non-crystalline In–Ga–Zn oxide with [In]:[Ga]:[Zn] = 3:2:1, O atom (bonded to 3 In; 3.93 Å from the defect) at an O vacancy with one H 2.0 Å away (charge -1; as H on metal; the missing O was bonded to 3 In and 1 Ga; the metals nearest to the vacant site are Ga at 1.8 Å, In at 1.8 Å, In at 2.2 Å, In at 2.4 Å and Ga at 3.8 Å) by LAK on r²SCAN geometries (remark: such values missed their lab check; a learned potential made the glass; it may ionize in a larger cell; metals trap two of the electrons, and in HSE06 such forms are almost never as stable as charge +1) → NQCC C_Q for ¹⁷O 4.75 MHz